[PBEsol + SOC] Al4 C4 Hf1 (P-3m1): TCR at 300 K = 0.49 % per K, specific electrical resistance at 77 K = 4.9 μΩ cm, 300 K resistivity of a 8 nm line along the most conductive of the three axes = 66 μΩ cm, current-weighted electron mean free path at 300 K = 9.0 nm, Drude momentum relaxation time at 300 K = 20 fs, κe (Wiedemann–Franz, 300 K) = 13 W/(m K)
[PBEsol + SOC] ordered YSb0.2P0.8 (R-3m): TCR at 300 K = 0.38 % per K, specific electrical resistance at 77 K = 4.5 μΩ cm, 300 K resistivity of a 8 nm line along the most conductive of the three axes = 55 μΩ cm, current-weighted electron mean free path at 300 K = 15 nm, Drude momentum relaxation time at 300 K = 24 fs, κe (Wiedemann–Franz, 300 K) = 22 W/(m K)